First-principles data

compound, theory, remark, result
amorphous Sb30As18Ge7Se45, r²SCAN with HSE06's shift, "a learned potential made the glass; this method failed a lab check: Tauc gap, between like materials", theoretical band gap energy by the Tauc method 1.052 eV
amorphous Si0.88Ti0.12Ox, r²SCAN+rVV10, a learned potential made the glass; the cells have voids, ρ 2.38 g cm⁻³
amorphous Si0.65La0.21Sc0.14O1.82, r²SCAN, a learned potential made the glass, formation energy -3.184 eV per atom
amorphous S0.38Ge0.31Te0.31, r²SCAN+rVV10, a learned potential made the glass, ρ 4.093 g cm⁻³; modulus of elasticity 21.573 GPa; average coordination number Z 2.613; mean bond distance 2.415 Å; formation energy -0.133 eV per atom
amorphous Si0.66Ta0.34O2.17, HSE, a learned potential made the glass, theoretical band gap including tail states 5.489 eV
amorphous Al49B39Si12 oxynitride with 35% N, r²SCAN+rVV10, a learned potential made the glass, harmonic lattice specific heat C_V at 500 K 1.08 J/g·K; harmonic lattice specific heat C_V at 600 K 1.16 J/g·K
amorphous Hf63Al37 oxynitride with 13% N, r²SCAN+rVV10, a learned potential made the glass, ρ 7.868 g cm⁻³; modulus of elasticity 172.241 GPa; average number of nearest neighbors per cation 5.722; mean bond distance 2.037 Å; formation energy -3.275 eV per atom
amorphous Hf0.5Y0.28Ti0.14Zr0.08O1.86, r²SCAN, a learned potential made the glass, ε(0) 20.929